Computed values

compound & symmetry & functional & result \\
\hline
La2ZnInSe5 & Cmc21 & r2SCAN+rVV10 & La 5d PDOS at E_F (states/eV/La atom) 0.32; La 4f PDOS at E_F (states/eV/La atom) 0.10; Zn 3d PDOS at E_F (states/eV/Zn atom) 0.002; In 5s PDOS at E_F (states/eV/In atom) 1.10; In 5p PDOS at E_F (states/eV/In atom) 0.070; Se 4p PDOS at E_F (states/eV/Se atom) 0.21 \\
trigonal CsCd₂F₆ & P3̄1m & DFT-r2SCAN & reflectivity at 450 nm 0.0 %; reflectivity at 550 nm 27 %; reflectivity at 633 nm 33 %; reflectivity at 650 nm 35 % \\